Simulation summary

Formula & Space group & Case & Functional & Remark & Result \\
\hline
cubic RbAu & Pm$\bar{3}$m & point defect Pt$_\text{Au}$, 25% Pt-doped & PBE & doubtful: the moment doesn't fit the electron count, so bands are partly filled on this k-mesh & total magnetic moment per cell 0.594 μ_B; maximum local spin moment 0.526 μ_B \\
BaNCSCl & P21/m & As substituting for C, 12.5% As & PBEsol & - & total magnetic moment per cell 1 μ_B; maximum local spin moment 0.354 μ_B \\
rhombohedral Zr$_3$Ge$_3$N$_8$ & R3 & point defect V$_\text{N}^{0}$ (next to 1 Ge), periodic cell with 28 atoms & PBE & doubtful: the moment doesn't fit the electron count, so bands are partly filled on this k-mesh & total magnetic moment per cell 0.861 μ_B; maximum local spin moment 0.394 μ_B \\
InAlSb2 & P3m1 & neutral In-on-Sb antisite (next to 1 Al and 3 In), 36-atom cell & r2SCAN0 & doubtful & total magnetic moment per cell 2 μ_B \\
orthorhombic Al$_2$PAs & Pmn2$_1$ & point defect V$_\text{Al}^{0}$ (next to 3 As and 1 P), periodic cell with 32 atoms & PBE & doubtful: the moment doesn't fit the electron count, so bands are partly filled on this k-mesh & total magnetic moment per cell 1.847 μ_B; maximum local spin moment 0.355 μ_B \\
trigonal Sr$_2$H$_3$I & P$\bar{3}$m1 & point defect V$_\text{I}^{0}$, periodic cell with 24 atoms & r2SCAN & - & total magnetic moment per cell 1 μ_B; maximum local spin moment 0.018 μ_B \\
GeSi3O8 & C2 & neutral Si vacancy (site 2 of 2), 24-atom cell & LDA & - & total magnetic moment per cell 4 μ_B; maximum local spin moment 0.788 μ_B \\
Mg2ZnO3 & C2/c & Cu substituting for Zn, 1 in 6 & PBE & - & total magnetic moment per cell 1 μ_B; maximum local spin moment 0.570 μ_B \\
β-Si3N4 & P63/m & S substituting for N (site 1 of 2), 1 in 16 & WC & doubtful & total magnetic moment per cell 0.150 μ_B; maximum local spin moment 0.010 μ_B \\
rhombohedral Rb$_2$O$_6$IBr & R3m & point defect N$_\text{O}$ (next to 1 I), 4.17% N-doped & PBEsol & - & total magnetic moment per cell 1 μ_B; maximum local spin moment 0.587 μ_B \\
rutile TiO2 & P42/mnm & Ag substituting for Ti, 1 in 16 & AM05 & - & total magnetic moment per cell 0.999 μ_B; maximum local spin moment 0.305 μ_B \\
GeSb$_2$STe$_3$ & - & point defect Sb$_\text{S}^{0}$ in a sheet, periodic cell with 28 atoms & PBEsol & doubtful & total magnetic moment per cell 0.359 μ_B; maximum local spin moment 0.020 μ_B \\
Cs2ZrI6 & Fm-3m & Ba substituting for Cs, 25% Ba & LDA & - & total magnetic moment per cell 1 μ_B; maximum local spin moment 0.299 μ_B \\
hexagonal BN & P$\bar{6}$m2 & point defect S$_\text{N}$ (site 1 of 2), 1 out of 18 & rev-vdW-DF2 & doubtful: the cell's symmetry or starting geometry may have kept it from a lower structure & total magnetic moment per cell 0.369 μ_B; maximum local spin moment 0.035 μ_B \\
trigonal Si$_3$Ge$_2$Sn & P3m1 & point defect H$_\text{i}^{0}$, (0001) biaxial strain ε = +1% (indexed on the ordered crystal's axes), 24 atoms per cell & r2SCAN & doubtful & total magnetic moment per cell 0.334 μ_B; maximum local spin moment 0.034 μ_B \\
trigonal Mo$_2$Se$_3$Te & P3m1 & point defect Cl$_\text{Se}$ (site 1 of 6), 5.56% Cl-doped & PBE+D3(BJ) & doubtful & total magnetic moment per cell 0.251 μ_B; maximum local spin moment 0.062 μ_B \\
monoclinic W$_3$MoSe$_4$Te$_4$ & Pm & point defect V$_\text{Te}^{0}$ (site 2 of 4), periodic cell with 24 atoms & optB88-vdW & - & total magnetic moment per cell 0.000 μ_B; maximum local spin moment 0.001 μ_B \\
rhombohedral GaAlO$_3$ & R3 & point defect N$_\text{O}$ (site 2 of 2), 1 out of 24 & PBEsol & - & total magnetic moment per cell 0.999 μ_B; maximum local spin moment 0.496 μ_B \\
orthorhombic MnNiF$_4$ & Cmmm & point defect V$_\text{Mn}^{0}$, periodic cell with 24 atoms & PBEsol & not the ground state & total magnetic moment per cell 21 μ_B; maximum local spin moment 4.510 μ_B \\
monoclinic Ge$_3$Si$_3$N$_8$ & Pm & point defect Sb$_\text{Ge}$ (site 2 of 3), 1 out of 6 & PBEsol & doubtful & total magnetic moment per cell 0.002 μ_B; maximum local spin moment 0.000 μ_B \\
monoclinic InGa$_4$AlN$_6$ & Cm & point defect V$_\text{Ga}^{0}$ (site 4 of 4), periodic cell with 36 atoms & PBEsol & doubtful: the moment doesn't fit the electron count, so bands are partly filled on this k-mesh & total magnetic moment per cell 2.677 μ_B; maximum local spin moment 0.233 μ_B \\
double perovskite Ba$_2$ZnWO$_6$ & - & point defect V$_\text{Zn}^{0}$, periodic cell with 40 atoms & PBEsol & doubtful: the moment doesn't fit the electron count, so bands are partly filled on this k-mesh & total magnetic moment per cell 1.891 μ_B; maximum local spin moment 0.140 μ_B \\
triclinic Ga$_4$Te$_3$S & P1 & point defect Fe$_\text{Ga}$ (site 4 of 4), 1 out of 16 & rVV10 & doubtful: the moment doesn't fit the electron count, so bands are partly filled on this k-mesh & total magnetic moment per cell 3.997 μ_B; maximum local spin moment 2.998 μ_B \\
ZrPtS2Se2 & - & I substituting for S (next to 1 Pt and 2 Zr) in a sheet, 8.33% I & LDA & - & total magnetic moment per cell 0.984 μ_B; maximum local spin moment 0.146 μ_B \\